DFT results

Formula, Space group, System, Method, Remark, Result
Hf2VSe6, #12, "atomically thin sheet, 2-layer stack", vdW-DF, -, magnetic moment 0.13 μB per atom
spinel ZnIn2O4, Fd-3m, "neutral Cu interstitial, 28-atom cell, from the pure elements", r²SCAN, doubtful: it includes the strain energy of another functional's geometry, formation energy 2.49 eV
Sn3SeTe2, P-3m1, "(11-20) surface, 8.7 Å film", GGA-PBEsol, -, ionization energy 4.50 eV
RuIr, R-3m, "(10-11) surface, 4.7 Å film", PET-OMat-S (machine-learned potential), -, surface energy 2.67 J/m²
hexagonal ReB2, -, -, MACE-MPA-0 (machine-learned potential), -, formation energy -0.44 eV per atom
ordered W0.75Mo0.25Ge0.25Si1.75, #6, "neutral Si vacancy (site 2 of 7), 24-site supercell", r²SCAN, -, mean outward shift of the defect site's first shell of neighbours -0.024 Å; largest shift of a host atom 0.153 Å
GeSn2S3Se3, #8, "atomically thin sheet, number of layers: 1", r²SCAN, doubtful, electron affinity 5.32 eV
MnP2GeSe6, -, sheet, GGA-PBE, -, largest spin moment on one atom 4.550 μB
B2 TiCo, #221, -, vdW-DF, -, density of states within about 0.2 eV of the Fermi level 1.063 states/eV per atom; mean Fermi velocity 3.102 10⁵ m/s; spin polarisation near the Fermi level 21.33 %; largest spin moment on one atom 0.760 μB
ScIn3Te4, I-42m, "(100) surface, 8.3 Å film", MACE-MPA-0 (machine-learned potential), -, surface energy 0.09 J/m²
Ta3Mo2, #69, "(010) surface, d_slab = 6.9 Å", GGA-PBEsol, -, mean distance to the nearest neighbour 2.725 Å; distance between the film's outermost nuclei 4.583 Å; shortest distance between two atoms 2.666 Å
Zn5S2Te3, R3m, "(11-20) surface, 4.1 Å film", DFT-LDA, doubtful: it includes the strain energy of another functional's geometry, surface energy 0.32 J/m²
K2PtC2, P-3m1, -, GGA-PBE, -, formation energy -0.16 eV per atom
wurtzite AlP, -, "(11-20) surface, d_slab = 9.7 Å", r²SCAN, -, surface energy 0.96 J/m²
MoVS4, #51, "atomically thin sheet, 2-layer stack", DFT-LDA, -, cleavage energy 0.43 J/m²
TaWO4, #65, "N dopant on an O site (next to 1 Ta and 2 W), 6.25% N substitution", DFT-LDA, "doubtful: the cells may differ in a second way, such as a distortion that only some of them made, so their differences needn't come from the stated change", lattice constant a 6.878 Å; lattice constant b 6.950 Å; lattice constant c 2.827 Å; mean distance from the doped site to its 3 nearest neighbours 1.948 Å; change in volume per atom 0.828 %